Computed values

crystal, symmetry, case, method, result
ordered CdS₀.₅Se₀.₅, #38, -, rev-vdW-DF2, mass density 5.912 g/cm³; mean nearest-neighbour distance 2.691 Å; unit-cell parameter a 3.895 Å; lattice constant b 3.833 Å; lattice parameter c 12.64 Å; Cd-site bond length averaged over the 5 nearest neighbours 2.751 Å
ordered Sn₀.₅Si₀.₅O₂, #9, uniaxially strained by -0.5% along [100], SevenNet-0 (machine-learned potential), atomic volume 22 A^3/atom
Ge₃Ta₅, #193, -, DFT-PBEsol, formation energy per atom -0.3 eV/atom
PbS₃SeSn₃, #71, -, SevenNet-l3i5 (machine-learned potential), GH 22.58 GPa; polycrystalline Young's modulus (Hill) 59.30 GPa; max. Γ phonon freq. (computed cell) 225.8 cm^-1; relative energy vs. P4/mmm ordering -7.050 meV atom⁻¹; VRH Poisson's ratio 0.313; polycrystalline longitudinal sound velocity 3.760 km s⁻¹